## amorphous In-Ga-Zn-O (In:Ga:Zn = 1:2:1), Ga atom (bonded to 4 O at 1.81 to 1.90 Å), quenched sample no. 5, free of defects
r2SCAN with semicore states results
remark: such values missed their lab check; a learned potential made the glass
⁷¹Ga QCC (C_Q): 26.7 MHz